Task: estimate the r²SCAN+rVV10 result for an MFM capacitor at V = 0 (film: Pca21 Hf0.5Zr0.5O2 (001), both electrodes: TiN (111) with Ti termination) (8 cation planes thick, ordered alloy, rock-salt TiN strained to fit the film, abrupt single-domain model, polarization counted from cubic fluorite, with Nb in place of all the outermost cations and 1/2 O added for each outermost cation at its top interface, polarized toward the top interface, planes counted from the interface that the polarization points away from) (remark: not checked against measurements).
Answer: cation–anion polar displacement along the film normal in cation plane 8 0.18 Å